First-principles data

At the HSE06-D3(BJ)//r²SCAN+rVV10 level, the reaction O-H* + HfCl4 → O-HfCl3* + HCl at a full inhibitor layer of acetic acid (bound by AcOH + OH* → C2H3O2* + H2O; 6.7 per nm²), less one molecule per cell, on amorphous HfO$_{2}$ surface with an OH density of 6.7 nm⁻² (1.19 nm² cell) (remark: not checked against measurements; from a constrained structure, not a true saddle; one patch of a glass that a learned potential made) shows a ΔE$_{TS}$ (vs. separated reactants) of -0.01 eV, an activation barrier relative to the adsorbed state of 1.78 eV and a shift of the transition-state energy by the inhibitor, inhibited less uninhibited surface, each at its best site of 1.75 eV.